crystal & symmetry & system & lab value & functional & remark & result \\
\hline
Sr₂MgReO₆ & Fm-3m & - & - & PBEsol & - & DOS within ~0.2 eV of E_F 0.425 states/eV per atom; spin polarization near E_F 44.64 %; maximum local spin moment 0.487 μB \\
TiMoCu₆ & Pmm2 & - & - & rSCAN & - & DOS within ~0.2 eV of E_F 0.389 states/eV per atom \\
Ti₆AlBSb & P-6 & - & - & r²SCAN & - & DOS within ~0.2 eV of E_F 0.588 states/eV per atom \\
Au & Fm-3m & - & shear modulus 27.8 GPa (298 K), Young's modulus 80 GPa (fcc, 293 K), C11 186 GPa (fcc), C12 157 GPa (fcc, single crystal, 298 K) & LDA & - & DOS within ~0.2 eV of E_F 0.279 states/eV per atom; average Fermi velocity 13.49 10⁵ m/s; VRH shear modulus G 25.47 GPa; Young's modulus E in the Hill approximation 73.23 GPa; C11 213.5 GPa; C12 185.3 GPa \\
HgCdSb & F-43m & - & - & MS2 & - & DOS within ~0.2 eV of E_F 0.512 states/eV per atom; average Fermi velocity 8.972 10⁵ m/s \\
CsCl-type IrAl & - & - & - & PW91 & doubtful & DOS within ~0.2 eV of E_F 0.253 states/eV per atom \\
Ni2MnHg & Fm-3m & - & - & PBEsol & - & DOS within ~0.2 eV of E_F 0.682 states/eV per atom; average Fermi velocity 4.247 10⁵ m/s; spin polarization near E_F -39.90 %; maximum local spin moment 3.548 μB \\
TiVPbS₆ & - & atomically thin sheet, cell parameters taken from TiVSnS₆ & - & revPBE & - & DOS within ~0.2 eV of E_F 0.351 states/eV per atom \\
NbWMo₂ & Pm & (001) plane strained biaxially by +3%, remaining dimensions unchanged & - & PBEsol & - & DOS within ~0.2 eV of E_F 0.453 states/eV per atom \\
SnCuO2 & - & sheet, +1.2% uniaxial strain in its plane, at right angles to a shortest lattice vector & - & PBE & doubtful & DOS within ~0.2 eV of E_F 0.283 states/eV per atom; strain-induced change in total energy 0.678 meV per atom \\
TiPtSe₂Te₂ & Pm & - & - & r2SCAN+D3(BJ) & doubtful & DOS within ~0.2 eV of E_F 0.144 states/eV per atom \\
titanium monoaluminide & P4/nmm & uniaxial strain ∥ [100]: -1.5%, transverse dimensions constant & - & vdW-DF-cx & - & DOS within ~0.2 eV of E_F 0.909 states/eV per atom; strain-induced change in total energy 2.156 meV per atom; σ (uniaxial, tension positive) -3.059 GPa \\
Ni₃Ag₃Sn₂ & Pmm2 & - & - & PBEsol & - & DOS within ~0.2 eV of E_F 0.585 states/eV per atom \\
Y2PCl3 & P4/mmm & - & - & LDA & - & DOS within ~0.2 eV of E_F 0.305 states/eV per atom \\
titanium disulphide & P-3m1 & (0001) plane strained biaxially by +3%, remaining dimensions unchanged & - & GFN1-xTB (tight binding) & doubtful: it relaxed to a cell whose proportions differ from the given one's by over 8% & DOS within ~0.2 eV of E_F 0.436 states/eV per atom; average Fermi velocity 0.960 10⁵ m/s; strain-induced change in total energy 13.32 meV per atom; avg. in-plane stress (+ = tension) 3.663 GPa \\
PtCuAl₄ & P4/mmm & - & - & LDA & - & DOS within ~0.2 eV of E_F 0.360 states/eV per atom \\
W₆PtAl & Pm-3 & under biaxial strain of +0.5% in the (001) plane & - & LDA+SOC & - & DOS within ~0.2 eV of E_F 0.530 states/eV per atom \\
BiSbO₂Te₂ & Cmmm & pressure: 4.5 GPa & - & optB88-vdW & - & DOS within ~0.2 eV of E_F 0.342 states/eV per atom \\
Bi₂SbS₃ & P-3m1 & - & - & revTPSS & - & DOS within ~0.2 eV of E_F 0.517 states/eV per atom \\
HgPbO₃ & R32 & - & - & PBEsol & doubtful & DOS within ~0.2 eV of E_F 0.167 states/eV per atom \\
TaCrSiC & P-3m1 & pressure: 15 GPa & - & AM05 & - & DOS within ~0.2 eV of E_F 0.656 states/eV per atom \\
V₃S₂ & R32 & cell parameters taken from Ni₃S₂ & - & LDA & - & DOS within ~0.2 eV of E_F 1.047 states/eV per atom \\
Nb3Rh & Pm-3n & +1.6% biaxial strain in the (001) plane & - & WC & - & DOS within ~0.2 eV of E_F 0.786 states/eV per atom \\
ZrVTa₂Si₂ & Amm2 & pressure: 6 GPa & - & LAK & - & DOS within ~0.2 eV of E_F 0.613 states/eV per atom \\
Pt2Si3C3Sn2 & P3m1 & +1.2% biaxial strain in the (11-20) plane & - & optB86b-vdW & - & DOS within ~0.2 eV of E_F 0.301 states/eV per atom \\
IrNiGeSi & Pm & - & - & WC & - & DOS within ~0.2 eV of E_F 0.263 states/eV per atom \\
HfZrSe₄ & Cmmm & cell parameters taken from HfVSe₄ & - & PBEsol & - & DOS within ~0.2 eV of E_F 0.108 states/eV per atom \\
rock-salt YAs & Fm-3m & - & - & MS2 & - & DOS within ~0.2 eV of E_F 0.095 states/eV per atom \\
rock-salt indium(II) selenide & Fm-3m & - & - & PBEsol & - & DOS within ~0.2 eV of E_F 0.480 states/eV per atom \\
Ta3WC4 & C2/m & +3% biaxial strain in the (001) plane & - & PBE & - & DOS within ~0.2 eV of E_F 0.387 states/eV per atom; strain-induced change in total energy 38.95 meV per atom; avg. in-plane stress (+ = tension) 18.36 GPa \\
ZrTi₃MoN₅ & R3m & - & - & PBEsol & - & DOS within ~0.2 eV of E_F 0.390 states/eV per atom \\
Ti₂TaVSi₄ & Pmmm & uniaxially strained by +1.5% along [010] & - & MS2 & - & DOS within ~0.2 eV of E_F 0.486 states/eV per atom \\